DFT results

orthorhombic CuGeO3 (Pmma), Ni substituting for Ge, 1 in 6; vdW-DF-C09 (remark: not the ground state); net spin magnetisation per cell 2 μB; largest atomic spin magnetic moment 1.321 μB
ScSbSe2Te, neutral tellurium-on-antimony antisite (Te_Sb) (site 3 of 3) in a sheet, 30-atom supercell; DFT-HSE06 (remark: doubtful); net spin magnetisation per cell 0.000 μB; largest atomic spin magnetic moment 0.000 μB
LaLuSc2O6 (Imm2), Mg substituting for Sc, 1 in 6; r2SCAN+rVV10; net spin magnetisation per cell 0.943 μB; largest atomic spin magnetic moment 0.201 μB
2H-copper aluminum dioxide (P6_3/mmc), aluminum-site lead (Pb_Al), 12.5% Pb doping; Hartree-Fock (remark: doubtful); net spin magnetisation per cell 0.500 μB; largest atomic spin magnetic moment 0.198 μB
Sn3TiS8 (P3m1), sulfur-site nitrogen (N_S) (site 6 of 8), 1 in every 24 substituted; DFT (LDA); net spin magnetisation per cell 1 μB; largest atomic spin magnetic moment 0.783 μB
niobium trisulphide-I, niobium-site chromium (Cr_Nb) (site 1 of 2), 1 in every 8 substituted; r2SCAN+rVV10; net spin magnetisation per cell 3 μB; largest atomic spin magnetic moment 2.773 μB
WCl4 (C2/m), neutral W vacancy, 40-atom cell; DFT-r2SCAN; net spin magnetisation per cell 0.000 μB; largest atomic spin magnetic moment 0.312 μB
ecandrewsite (zinc metatitanate), titanium-site iridium (Ir_Ti), 12.5% Ir doping; DFT-r2SCAN; net spin magnetisation per cell 1 μB; largest atomic spin magnetic moment 0.540 μB
YTl2InBr6 (R3), Cd substituting for In, 1 in 4; r2SCAN+rVV10 (remark: doubtful: it relaxed to a cell whose proportions differ from the given one's by over 8%); net spin magnetisation per cell 1 μB; largest atomic spin magnetic moment 0.437 μB
Hg7MnS8 (P-4m2), well-separated dopants; DFT-PBEsol; net spin magnetisation per cell 9.926 μB; largest atomic spin magnetic moment 4.048 μB; binding energy Eb of the defect pair (negative for attraction) 0.017 eV
AgH3NBr (P2_1/m), silver-site lead (Pb_Ag), 1 in every 8 substituted; MGGAC; net spin magnetisation per cell 1.002 μB; largest atomic spin magnetic moment 0.288 μB
In4Se3S, neutral indium monovacancy (V_In) (site 3 of 8) in a sheet, 32-atom supercell; PBEsol+D3 (remark: doubtful: the cells may differ in a second way, such as a distortion that only some of them made, so their differences needn't come from the stated change); net spin magnetisation per cell 0.332 μB; largest atomic spin magnetic moment 0.065 μB
VF3 (Pm-3m), neutral Cu interstitial, 32-atom cell; DFT-HSE06; net spin magnetisation per cell 17 μB; largest atomic spin magnetic moment 1.989 μB
ferroelectric lithium metatantalate (R3c), tantalum-site tellurium (Te_Ta), 12.5% Te doping; DFT-PBEsol (remark: doubtful); net spin magnetisation per cell 0.407 μB; largest atomic spin magnetic moment 0.065 μB
Na2HSI (P-1), Bi substituting for S, 1 in 6; DFT (LDA) (remark: doubtful); net spin magnetisation per cell 0.111 μB; largest atomic spin magnetic moment 0.056 μB
ZrHf2S3Se3 (P31m), neutral copper interstitial defect (Cu_i), 27-atom supercell; rVV10 (remark: doubtful); net spin magnetisation per cell 0.241 μB; largest atomic spin magnetic moment 0.023 μB